Calculated properties

Compound  Symmetry  Method  Result
SrIrPtAl2  P4/nmm  r2SCAN meta-GGA  average Bader charge of Sr 1.41 e; average Bader charge of Ir -2.14 e; average Bader charge of Pt -3.00 e; average Bader charge of Al 1.87 e
orthorhombic AuLaSe<sub>3</sub>Sr  Cmcm  r2SCAN+rVV10  zz component of the Sr electric-field-gradient tensor in its principal axis system -2.80 ×10²¹ V/m²; Sr quadrupolar asymmetry parameter η<sub>Q</sub> 0.26; modulus of the strontium nuclear quadrupole coupling e²Qq/h 20.6 MHz; highest-frequency Sr NQR line 3.42 MHz; zz component of the La electric-field-gradient tensor in its principal axis system 2.40 ×10²¹ V/m²; La quadrupolar asymmetry parameter η<sub>Q</sub> 0.27
orthorhombic AuBr<sub>3</sub>Fr<sub>4</sub>  Cmmm  r2SCAN+rVV10 shifted to the HSE06 gap  RI (long-wavelength limit) 1.79; high-frequency dielectric constant 3.21; real part of the complex refractive index at 589 nm 1.85; zero-frequency electronic birefringence Δn(0) 0.001; 589 nm birefringence 0.003; Abbe number 17
tetragonal MgScY<sub>2</sub>  P4mm  r2SCAN meta-GGA  ΔE<sub>f</sub> 0.00 eV atom⁻¹
HfZrFeRu  F-43m  r2SCAN meta-GGA  bulk modulus 171 GPa
tetragonal AuInLaMg<sub>2</sub>  I4mm  r2SCAN meta-GGA  average Bader volume per La atom 25.6 Å³; average Bader volume per Mg atom 8.1 Å³; average Bader volume per Au atom 41.4 Å³; average Bader volume per In atom 41.5 Å³
orthorhombic FeMoSi  Pnma  r2SCAN meta-GGA  Mo 4d orbital occupancy per atom 5.5; barycentre of the filled part of the Mo 4d band referenced to the Fermi energy -3.01 eV; Fe 3d orbital occupancy per atom 6.8; barycentre of the filled part of the Fe 3d band referenced to the Fermi energy -3.02 eV; Si 3p orbital occupancy per atom 2.9; barycentre of the filled part of the Si 3p band referenced to the Fermi energy -4.52 eV
orthorhombic AgSc<sub>2</sub>Si<sub>3</sub>  Fmmm  r2SCAN meta-GGA  Sc 3d contribution to N(E<sub>F</sub>) in states per eV per Sc atom 0.63; Ag 4d contribution to N(E<sub>F</sub>) in states per eV per Ag atom 0.044; Si 3p contribution to N(E<sub>F</sub>) in states per eV per Si atom 0.096